Simulation summary

Compound  Symmetry  Case  Method  Mean nearest-neighbour distance [angstrom]  d_min(O–first shell) [angstrom]  Distance from O to its farthest first-shell neighbor [angstrom]
W2MoO9  #65  biaxially strained by -2.25% in the (001) plane, cell otherwise fixed  r²SCAN  1.879  1.866  1.902